Computed values

(0001)-oriented C4CuTa5 surface (space group P63/mmc) by r2SCAN meta-GGA → surface energy 1.84 J m⁻²
Al2HgNb2Si2Zn2 (space group Cmcm) by r2SCAN meta-GGA → enthalpy of formation -0.29 eV/atom
Al2BaO6Te (space group P1) by r2SCAN meta-GGA → theoretical VBM–CBM gap 4.51 eV
Ge2WO5 (space group P21/c) by r2SCAN meta-GGA → ρ_calc 7.06 g/cc, ΔE vs. competing phases 119 meV/atom, atomisation energy per atom 5.47 eV/atom, electronic density of states at the Fermi level N(E_F) 0.07 per eV per atom
Cr2Ga3Si (space group Fmmm) by r2SCAN meta-GGA → theoretical VBM–CBM gap 0.00 eV
Mn2HfSe4 (space group Cmmm) by r2SCAN+rVV10 → ρ_calc 6.44 g/cc, ΔE vs. competing phases 33 meV/atom, atomisation energy per atom 4.65 eV/atom
Bi2CuInO6 (space group P21/c) by r2SCAN+rVV10 → enthalpy of formation -1.25 eV/atom
BiBr2Cs (space group P4/mmm) by r2SCAN meta-GGA → average volume per atom 36.8 Å^3/atom
MgC2 (magnesium dicarbide) (space group P6/mmm) by r2SCAN meta-GGA → enthalpy of formation 0.55 eV/atom [measured: MgC2 (P42/mnm): formation enthalpy = 21 kcal/mol, or 0.304 eV/atom (298 K)]
O5ScYZr (space group P21/c) by r2SCAN meta-GGA → average volume per atom 12.7 Å^3/atom
CoCuFeN4NiSr2 (space group P1) by r2SCAN meta-GGA → average volume per atom 14.6 Å^3/atom
SiTi8 (space group P6/mmm) by r2SCAN meta-GGA → enthalpy of formation -0.14 eV/atom
As2Ba4Te (space group P-4) by a photovoltaic cell's simulation (drift-diffusion, with HSE06's gap and AMSET on r2SCAN's bands) → power conversion efficiency under 638 nm laser illumination 43.5 %, J–V curve fill factor at a laser wavelength of 638 nm 79 %, I_sc per watt of incident laser power at 638 nm 479 mA/W, open-circuit photovoltage under laser excitation at 638 nm 1.15 V
CoGaGeO5 (space group P4/nmm) by r2SCAN+U (remark: the magnetic order is undecided) → net spin moment 0.00 μB/atom
CCaFSc (space group Pnma) by r2SCAN meta-GGA → enthalpy of formation -1.75 eV/atom
CoGa2O6Ti (space group C2/c) by r2SCAN+U → average volume per atom 11.0 Å^3/atom